rev-vdW-DF2 predicts that Ni(111) with an adsorbed Me-amd layer (1.32 nm² cell, Me-amd: N,N'-dimethylacetamidinate) (remark: not checked against measurements) has a mean formation energy per adsorbate (0.8 per nm², against CH4(g), NH3(g) and H2(g)) of 3.12 eV, a mean formation energy per adsorbate (1.5 per nm², against CH4(g), NH3(g) and H2(g)) of 3.19 eV, a mean formation energy per adsorbate (2.3 per nm², against CH4(g), NH3(g) and H2(g)) of 3.25 eV, a mean formation energy per adsorbate (3.0 per nm², against CH4(g), NH3(g) and H2(g)) of 3.28 eV and a mean formation energy per adsorbate (3.8 per nm², against CH4(g), NH3(g) and H2(g)) of 3.58 eV.

RPBE//rev-vdW-DF2 gives NH3* on PhEt-covered Ru(0001) (1.3 PhEt nm⁻²) (1.59 nm² cell, PhEt: ethylbenzene) (remark: the same calculation in rev-vdW-DF2 missed its lab check on clean surfaces) an adsorption energy (negative if bound) of -0.43 eV.

PBEsol at r2SCAN's lattice gives H at an interstitial site next to F at an interstitial site in zinc-blende SiGe (an ordered alloy, charge 0, C3v symmetry, local vibrational mode: the highest of 5, mainly a stretch of Ge-H) (remark: rough, as the stretch pulls hard on its neighbours) a harmonic wavenumber (64-site cell, one k-point) of 1929 cm-1.

r2SCAN predicts that an In atom (neighbours O at 2.10, 2.21, 2.25 and 2.32 Å; H at 1.75 Å; nearest metal Ga at 3.06 Å; 1.75 Å from the defect) at interstitial H (charge -1; as H on metal; nearest metals In at 1.7 Å, In at 2.1 Å, Zn at 2.9 Å, Ga at 3.0 Å and In at 3.1 Å) in a-InGaZnO (In:Ga:Zn = 4:2:3) (remark: not checked against measurements; a learned potential made the glass; usually not the lowest form at this charge; without the cell's charged background, about 0.2 eV higher per unit of positive charge; with the core hole its sign may differ) has an initial-state In 1s binding-energy shift (relative to its element's mean in the defect-free film) of 0.21 eV and an initial-state In 1s binding-energy shift (relative to the same atom without the defect) of -0.01 eV.

RPBE//rev-vdW-DF2 predicts that SiF2I2* → SiF2I* + I* on the Si-terminated CoSi2(111) surface (remark: not checked against measurements) has a reaction energy (each species adsorbed separately) of -0.99 eV.

r2SCAN + transition-state theory with r2SCAN vibrations predicts that VSi2 (vanadium disilicide) [No. 180] (0.2 atomic percent excess vanadium) (remark: this method missed its lab check on diffusion in compounds; leaves out a mechanism that could be faster; a lower path may exist) has a Arrhenius activation energy at 300 °C of the net-transport (not tracer) diffusivity of V (in the basal plane) of 5.73 eV, a log10 of the net-transport (not tracer) diffusivity of V in cm²/s at 100 °C (in the basal plane) of -77.9, a log10 of the net-transport (not tracer) diffusivity of V in cm²/s at 300 °C (in the basal plane) of -50.9, a log10 of the net-transport (not tracer) diffusivity of V in cm²/s at 400 °C (in the basal plane) of -43.4, a prefactor of the net-transport (not tracer) diffusivity of V (in the basal plane) of 0.3 cm²/s and an activation volume of the net-transport (not tracer) diffusivity of V (in the basal plane) of 0.69 atomic volumes.

PBE0-D3(BJ) predicts that the gas-phase reaction BCl3 + H2O → BCl2(OH) + HCl has a magnitude of the transition state's imaginary frequency of 1034 cm-1, a O-H distance in the transition state (breaking bond) of 1.241 Å, a B-Cl distance in the transition state (breaking bond) of 2.249 Å, a Cl-H distance in the transition state (forming bond) of 1.527 Å and a B-O distance in the transition state (forming bond) of 1.478 Å.

PBEsol predicts that Pd at an interstitial site in sapphire (aluminium oxide) (at the energy minimum of the migration path) (remark: not checked against measurements) has a lowest principal value of the elastic dipole (positive if it expands the crystal) (charge 0) of 23.2 eV, a middle principal value of the elastic dipole (positive if it expands the crystal) (charge 0) of 27.4 eV and a highest principal value of the elastic dipole (positive if it expands the crystal) (charge 0) of 32.3 eV.

PBEsol on r2SCAN geometries gives interstitial Mg in amorphous Ti42C17N41 (geometry-optimized from the largest cavities, site average) (remark: the same calculation in r2SCAN missed its lab check; a learned potential made the glass; single hops understate the barrier to diffusion) a barrier of the easiest single hop of 0.84 eV and a solution energy at the easiest hop's saddle (against bulk Mg) of -0.18 eV.

r2SCAN ΔSCF on HSE06 geometries predicts that a Hf atom (bonded to 6 O at 1.96 to 2.19 Å; 1.2 Å into the amorphous HfO2 from the SiO2/HfO2 interface nearest the channel's lower face) in a stack of HfO2/SiO2 on Si(001) (model 2) (remark: atoms' shifts narrowly missed their lab check; one small model of the interface; a final state kept from drawing electrons into an empty level; the frozen core made Hf's shifts 21% too large in test molecules) has a core-level Hf 4f binding-energy shift (relative to the mean line inside the amorphous HfO2) of -0.20 eV.

r2SCAN+rVV10 predicts that single Ni atom on freestanding monolayer 1H-MoS2 with one Mo and its six coordinating S atoms removed (where the adatom comes to rest) has a Bader charge of Ni of -0.02 e, a Hirshfeld moment of Ni of 1.49 μB, a net spin moment of 6 μB and a shortest Ni-Mo distance of 2.99 Å.

transition-state theory on r2SCAN+rVV10 predicts that the reaction RuO4 → RuO3* + O* at a full inhibitor layer of pyridine (bound by pyridine → C5H4N* + ½ H2; 4.7 per nm²), less one molecule per cell, on bare Cu(111) (1.48 nm² cell, gas at 10 Pa) (remark: not checked against measurements; with estimated vibrations) has a Arrhenius activation energy of the reaction from the adsorbed state (250 °C) of 0.39 eV, a log10 of the prefactor of the reaction from the adsorbed state in s⁻¹ (250 °C) of 13.2, a log10 of the rate constant of the reaction from the adsorbed state in s⁻¹ (250 °C) of 9.5, a log10 of the reverse rate constant in s⁻¹ (250 °C) of 10.4 and a log10 of the forward rate per site in s⁻¹, ignoring the reverse reaction (250 °C) of 4.3.

r2SCAN gives the coherent (111) twin boundary in GaSb (gallium antimonide) [No. 216] (rotation twin, p = 10×10²⁰ cm⁻³) an expansion normal to the fault of 0.026 Å.

LDA predicts that rutile TiO2 with 1 Sr for Ti and 2 F for O in 16 formula units (lowest arrangement found, stress-free, space group P1, the ideal rutile cell's axes a ≤ b) (remark: not checked against measurements; the rutile cell can't hold a distortion that may lower it) has a lattice constant a of 4.586 Å, a lattice constant b of 4.595 Å, a lattice constant c of 2.975 Å, a volume per formula unit of 31.34 Å³ and a largest deviation of a cell angle from 90° of 0.6 degrees.

PBE0-D3(BJ)//ωB97X-D3(BJ) gives the gas-phase ion-pair formation e⁻ + WF5(OiPr) → WF4(OiPr)⁺ + F⁻ + e⁻ (remark: not checked against measurements) a thermochemical threshold energy at 0 K of 9.20 eV.

transition-state theory with Eckart tunneling on r2SCAN-D4//ωB97X-D3(BJ) gives the gas-phase reaction MoO2Br2 + B(OH)(OSiH3)2 → MoO(OB(OSiH3)2)(OH)Br2 (second reactant: a molecular model of boron's hydroxyl; surface modeled: silica) (remark: not checked against measurements; part of the path wasn't followed, so the barrier may be higher) a log10 of the rate constant in cm³ molecule⁻¹ s⁻¹ (100 °C, high-pressure limit) of -25.7, a log10 of the rate constant in cm³ molecule⁻¹ s⁻¹ (200 °C, high-pressure limit) of -23.8, a log10 of the rate constant in cm³ molecule⁻¹ s⁻¹ (300 °C, high-pressure limit) of -22.5 and a log10 of the rate constant in cm³ molecule⁻¹ s⁻¹ (400 °C, high-pressure limit) of -21.5.

r2SCAN+rVV10 gives tris(acetylacetonato)ruthenium adsorbed on a full inhibitor layer of bis(dimethylamino)dimethylsilane (bound by SiMe2(NMe2)2 + H* → SiC4H12N* + C2H7N; 2.1 per nm²), less one molecule per cell, on amorphous SiO2 with 4.1 OH per nm² (1.45 nm² cell) (remark: one patch of a glass that a learned potential made; the reference layer relaxed to a lower form; the slab has a lower form) a shortest distance from the molecule's O to the surface's H of 1.69 Å, a height of the precursor's Ru above the undisturbed layer's top heavy atom of -0.1 Å and a net Bader charge of the adsorbed molecule of 0.03 e.

HSE06 gives nitrogen vacancy near the Si4O5N2/Si(001) interface (d = 3.4 Å from interface 1 into a-Si4O5N2, local coordination 3 × Si) (remark: one site in one model; the defect moves or rebonds away from this site; includes a wider rearrangement of the stack; this method missed its lab check) an effective correlation energy U (charge 0) of 0.07 eV.

ωB97M-V//ωB97X-D3(BJ) predicts that gaseous TiCpMe3 (name: (cyclopentadienyl)trimethyltitanium) has a Ti 3d share of the extra electron's orbital in the relaxed anion of 86 %, a C 2p share of the extra electron's orbital in the relaxed anion of 6 %, a H 1s share of the extra electron's orbital in the relaxed anion of 4 % and a root-mean-square radius of the extra electron's orbital in the relaxed anion of 1.3 Å.

r2SCAN predicts that an O atom (neighbours Ga at 1.87 Å (which has 4 O), Ga at 1.91 Å (5 O), In at 2.14 Å (4 O); 3.65 Å from the defect) at an O vacancy (charge 0; the missing O was bonded to 2 In and 2 Zn; nearest metals In at 2.1 Å, In at 2.1 Å, Zn at 2.5 Å, Zn at 2.6 Å and Ga at 3.7 Å) in low-density non-crystalline InGaZnO4 (mass density 5.24 g/cm³) (remark: not checked against measurements; a learned potential made the glass; includes a lasting rearrangement of the glass; with the core hole its sign may differ) has an initial-state O 1s binding-energy shift (relative to its element's mean in the defect-free film) of -0.43 eV and an initial-state O 1s binding-energy shift (relative to the same atom without the defect) of -1.55 eV.

r2SCAN+rVV10 predicts that the reaction BuSH → SBu* + H* (by S-H scission; BuSH = butanethiol) on pristine Co(0001) (surface cell area 0.84 nm²) has a S-H distance at the transition state (a bond that the reaction breaks) of 1.42 Å, a lower bound on the transition state's imaginary frequency of 49 cm-1 and a zero-point correction to the transition-state energy (relative to the separated reactants) of -0.03 eV.

rev-vdW-DF2//r2SCAN+rVV10 predicts that the reaction NMe2* + H* → HNMe2 (ligand's removal by adsorbed hydrogen; following HNMe2 → NMe2* + H*) on bare Mo(110) surface (1.12 nm² supercell) (remark: not checked against measurements) has a reaction energy (to the separated products) of 2.10 eV.

r2SCAN predicts that oxygen vacancy near the a-ZrO2/a-Al2O3 interface (d = 0.6 Å from interface 2 into a-ZrO2, first shell 1 Al / 3 Zr) (remark: one site in one model; a nearby site is lower; a lower state of another sort isn't counted; a lower structure may be missing; the same calculation in HSE06 missed its lab check) has a transition level above valence band of amorphous ZrO2 (+2/0) of 2.81 eV.

ωB97M-V//ωB97X-D3(BJ) predicts that the gas-phase dissociation SeHPh → SeH + Ph (remark: not checked against measurements) has a bond dissociation energy at 0 K of 3.13 eV.